self-trapped holes (a peroxide at charge +2) in amorphous InGaZnO4 of low density (4.75 g/cm³), on atoms within a few Å of an O site at the top of the valence band, originally bonded to Zn at 1.91 Å, Zn at 1.98 Å, In at 2.06 Å; DFT (r2SCAN) (remark: a learned potential made the glass; not checked against measurements, and a related check on crystals missed; a single hole may be bound too weakly; one site in one model; the holes would rather be in the valence band); transition level below conduction band (+2/+1) 2.05 eV; transition level above valence band (+2/+1) -0.45 eV